Formula & Space group & Method & Remark & Formation energy [eV atom⁻¹] \\
\hline
SnBaPCl & R3m & PET-MAD-S 1.6 (machine-learned potential) & doubtful: it includes the strain energy of another functional's geometry & -1.3 \\